ordered Ba$_{0.5}$Ca$_{0.5}$MgBi$_{2}$ [Imma]
functional: DFT-r2SCAN
energy of mixing ΔE$_{mix}$ (reference states: BaMgBi$_{2}$ and CaMgBi$_{2}$, both in space group P4/nmm): 14.12 meV per atom

ordered Ba$_{0.75}$Ca$_{0.25}$MgBi$_{2}$ [I4mm]
functional: optPBE-vdW
energy of mixing ΔE$_{mix}$ (reference states: BaMgBi$_{2}$ and CaMgBi$_{2}$, both in space group P4/nmm): 6.537 meV per atom

ordered Ba$_{0.25}$Ca$_{0.75}$MgBi$_{2}$ [I4mm]
functional: DFT-r2SCAN
energy of mixing ΔE$_{mix}$ (reference states: BaMgBi$_{2}$ and CaMgBi$_{2}$, both in space group P4/nmm): 8.518 meV per atom